First-principles data

1. clean AlAs(001) in its c(4×4)-β reconstruction, reaction SiH4(g) → SiH3* + H* (dissociative adsorption) at the two atoms of one dimer (bare As and bare As), mid-block dimer, 1.28 nm² cell: rev-vdW-DF2//r2SCAN+rVV10 (remark: not checked against measurements; other bonds change too) E$_{rxn}$ of the product vs. separated reactants 0.70 eV
2. the reaction MoO2I2* + H* → MoO2I* + HI* on Mo(111): r2SCAN+rVV10//rev-vdW-DF2 (remark: this method puts whole depositions too far uphill; a bond is so stretched that an adsorbate may be little more than its pieces; a pose with a barely broken bond is lower) reaction energy relative to isolated adsorbed species, without coadsorbate interactions 2.48 eV
3. MoSi$_{2}$(110) surface step PH$_{3}$(a) → PH$_{2}$(a) + H(a) (tetragonal phase, Mo/Si-terminated): optB88-vdW//rev-vdW-DF2 (remark: not checked against measurements) reaction energy relative to isolated adsorbed species, without coadsorbate interactions 0.15 eV
4. the reaction CF3C(O)2CHC(CF3)O* + O* → CF3C(O)2CC(CF3)O* + OH* on Ir(100): rev-vdW-DF2 (remark: not checked against measurements) reaction energy relative to isolated adsorbed species, without coadsorbate interactions -0.21 eV
5. reaction Hf(NH2)Cp2* → Hf(NH2)(Cp)* + (Cp)* on Hf/N-terminated HfN(100): optB88-vdW//rev-vdW-DF2 (remark: this method puts whole depositions too far uphill) reaction energy relative to isolated adsorbed species, without coadsorbate interactions -0.50 eV
6. Si$_{3}$H$_{8}$* dissociation to SiH$_{3}$SiHSiH$_{3}$* + H* on the Ni/Si termination of NiSi(111), EtCp-precovered at 1.9 nm⁻², supercell area of 1.54 nm²: RPBE//rev-vdW-DF2 (remark: not checked against measurements) reaction energy relative to isolated adsorbed species, without coadsorbate interactions -1.69 eV
7. hydrogenated amorphous silicon, with 10% H (modelled as H12Si108), reaction Si-Si + H2S → Si-SH + H-Si of one molecule with one Si-Si bond, lowest found in a search over such bonds: r2SCAN on r2SCAN+rVV10 geometries (remark: the same calculation in r2SCAN+rVV10 missed its lab check on reaction energies; a learned potential made the glass; some cells of the glass have a lower form; includes a settling of the glass itself) ΔE$_{rxn}$ (vs. free molecule + empty glass, negative = favourable) -1.64 eV
8. dissociation of adsorbed SiH$_{3}$CH$_{3}$ into SiH$_{2}$CH$_{3}$* and H* on Si-terminated Mo$_{3}$Si(110) bearing 3.0 CO per nm², supercell area of 1.35 nm²: rev-vdW-DF2 (remark: not checked against measurements) reaction energy relative to isolated adsorbed species, without coadsorbate interactions -0.09 eV
9. reaction Al(CH3)2(Cp)* → Al(CH3)2* + (Cp)* on Al/Cu-terminated η2-CuAl(001) (axes b < c < a): r2SCAN+rVV10//rev-vdW-DF2 (remark: this method puts whole depositions too far uphill) reaction energy relative to isolated adsorbed species, without coadsorbate interactions -0.18 eV
10. F–H bond cleavage in adsorbed HF, leaving F* and H*, on CoSi$_{2}$(110) with mixed Co/Si termination: r2SCAN+rVV10//rev-vdW-DF2 (remark: not checked against measurements) reaction energy relative to isolated adsorbed species, without coadsorbate interactions -1.42 eV
11. fluorine-passivated β-Ga$_{2}$O$_{3}$(010) with 11.6 fluorine atoms per nm², ligand transfer F* + SiCl2(CH3)2 → Cl* + SiFCl(CH3)2, which hands Cl to a top Ga atom (originally bonded to 3 F and 2 O), 1.37 nm² supercell: r2SCAN+rVV10 (remark: not checked against measurements; the ligand ends on another atom; the surface is metastable, as it has a lower form) reaction energy from the deepest bound state found to the separated products 1.11 eV
12. the reaction HCHO* → CH2* + O* on Ru(0001) precovered with 3.1 Me-amd per nm², 1.59 nm² cell, Me-amd: N,N'-dimethylacetamidinate: optB88-vdW//rev-vdW-DF2 (remark: not checked against measurements) reaction energy relative to isolated adsorbed species, without coadsorbate interactions -1.11 eV
13. ligand-loss step in which adsorbed Mo((CH$_{3}$)$_{3}$CN)(N(CH$_{3}$)$_{2}$)2 sheds its (CH$_{3}$)$_{3}$CN ligand, which stays adsorbed, leaving Mo(N(CH$_{3}$)$_{2}$)2*, on Si-terminated Mo$_{5}$Si$_{3}$(110): optB88-vdW//rev-vdW-DF2 (remark: this method puts whole depositions too far uphill) reaction energy relative to isolated adsorbed species, without coadsorbate interactions -0.84 eV
14. reaction AlH(EtCp)* → AlH* + (EtCp)* on Al-terminated NiAl(100): rev-vdW-DF2 (remark: this method puts whole depositions too far uphill; an adsorbate's ring lies on the surface, and has nearly left its metal) reaction energy relative to isolated adsorbed species, without coadsorbate interactions -0.76 eV
15. the reaction H2* + O* → OH* + H* on Al/Ru-terminated RuAl(110): optB88-vdW//rev-vdW-DF2 (remark: not checked against measurements) reaction energy relative to isolated adsorbed species, without coadsorbate interactions 0.09 eV
16. amorphous SiO2 of ordinary density, built by bond switching, reaction Si-O + H2 → Si-H + H-O of one molecule with one Si-O bond, mean over 3 typical bonds: rev-vdW-DF2 on r2SCAN+rVV10 geometries (remark: the same calculation in r2SCAN+rVV10 missed its lab check on reaction energies; the glass is a bond-switching model) ΔE$_{rxn}$ (vs. free molecule + empty glass, negative = favourable) 1.56 eV
17. 4H-SiC(0001) with a single hydrogen atom chemisorbed on each first-layer Si atom, etch step (*C)3Si• + Br2(g) → (*C)3SiBr + Br(g) (the dangling bond taking Br from Br2), cell area 0.98 nm²: r2SCAN+rVV10 (remark: not checked against measurements; on the hexagonally stacked one of this polytype's two terraces; without the halogen atom's spin-orbit coupling) overall reaction energy (isolated reactants to isolated products) -1.95 eV, reaction energy before product desorption (relative to isolated reactants) -2.30 eV
18. Si(110) surface with each topmost Si atom bonded to one H atom, etch step (*Si)SiF3 → *SiF + SiF2(g) (SiF2 leaving; once the site has reacted with 2 HF), cell area 1.25 nm²: HSE06-D3(BJ)//r2SCAN+rVV10 with a ωB97M-V cluster correction (remark: r2SCAN+rVV10 missed its lab check on desorption; may include the relief of strain in an etched pit) reaction energy E$_{rxn}$ with the separated products as the final state 0.76 eV, desorption energy of the gas-phase product 0.34 eV
19. β-Si3N4(0001) with 6.0 NH2 and 6.0 NH per nm², reaction N-SiH2(NHtBu)* + NH2 → N-SiH2(NH2)* + NHtBu (ligand's substitution by a radical; following N-H* + SiH2(NHtBu)2 → N-SiH2(NHtBu)* + tBuNH2; the grafted Si is bonded to one NH of the surface), 1.50 nm² cell: HSE06-D3(BJ)//r2SCAN+rVV10 with a CCSD(T) cluster correction (remark: not checked against measurements) reaction energy ΔE, separated reactants → separated products -0.17 eV, energy of the adsorbed products relative to the separated reactants, before desorption -0.55 eV, E$_{des}$ of the gaseous product 0.37 eV
20. Si$_{4}$O$_{5}$N$_{2}$ (amorphous), reaction Si-N + H2 → Si-H + H-N of one molecule with one Si-N bond, single representative site, d(Si–N) = 1.74 Å, attacked Si coordination: 2 O + 2 N, leaving N coordination: 3 Si, ∠Si–N–Si = 115° and 126° to the breaking bond: rev-vdW-DF2 on r2SCAN+rVV10 geometries (remark: the same calculation in r2SCAN+rVV10 missed its lab check on reaction energies; a learned potential made the glass) ΔE$_{rxn}$ (vs. free molecule + empty glass, negative = favourable) 0.87 eV
21. H-covered Si0.25Ge0.75(001)-2×1, strained to the lattice of Si (−3.0%), reaction H* + H* → H2(g) (recombinative desorption) at neighbouring atoms of two dimers in one row (Si-H and Si-H), cell area 2.36 nm²: rev-vdW-DF2//r2SCAN+rVV10 (remark: not checked against measurements; one random arrangement of the alloy) energy of reaction including desorption of the gaseous product 2.27 eV, surface reaction energy before desorption of the gaseous product 2.20 eV, desorption energy E$_{des}$ of the gaseous product 0.07 eV
22. hydroxylated ($\bar{1}$11) surface of monoclinic HfO$_{2}$, bearing 2.3 terminal and 2.3 bridging OH groups per square nanometre, reaction O-Si(OEt)3* + H2O → O-Si(OH)(OEt)2* + EtOH (co-reactant's ligand exchange; following O-H* + Si(OEt)4 → O-Si(OEt)3* + EtOH; the grafted Si is bonded to two O of the surface), 1.31 nm² supercell: HSE06-D3(BJ)//r2SCAN+rVV10 (remark: not checked against measurements; other bonds change too) reaction energy ΔE, separated reactants → separated products 0.34 eV, energy of the adsorbed products relative to the separated reactants, before desorption 0.02 eV, E$_{des}$ of the gaseous product 0.32 eV
23. Pd(111) bearing 3.8 terrace F per nm², etch step *PdF + *F → PdF2(g) (the Pd is an adatom, and takes F from the terrace), 1.05 nm² supercell: r2SCAN+rVV10 (remark: not checked against measurements; r2SCAN+rVV10's magnetism here may be an artefact) reaction energy excluding product desorption -0.77 eV, reaction energy, final state the adsorbed product in its most stable form found -0.92 eV
24. the reaction Sc(N(CH3)2)* → Sc* + N(CH3)2* on Sc/Si-terminated ScSi(010) (axes c < a < b): r2SCAN+rVV10//rev-vdW-DF2 (remark: this method puts whole depositions too far uphill) reaction energy relative to isolated adsorbed species, without coadsorbate interactions 1.01 eV